Simulation summary

binary-encounter-Bethe (BEB) theory on Hartree-Fock orbitals with an ωB97M-V threshold gives gaseous TeF6 (name: tellurium hexafluoride) (remark: not checked against measurements; its ionization threshold is unsure) an electron-impact total ionization cross section (TICS) at 500 eV of 5.40 Å² and an electron-impact total ionization cross section (TICS) at 1000 eV of 3.48 Å².